Calculated properties

Compound; Space group; Case; Theory; Remark; PL band width W(300 K) for hole capture by the 0 state [eV]
tetragonal ordered In0.5Al0.5P; P-4m2, no. 115; substitutional zirconium on the indium site; HSE06; "a lower state may be missing; this method missed its lab check on levels"; 0.23